We ran DFT-r2SCAN on MoRe2Al (space group Fm-3m) and found that its net magnetization is 0.00 μ_B/atom.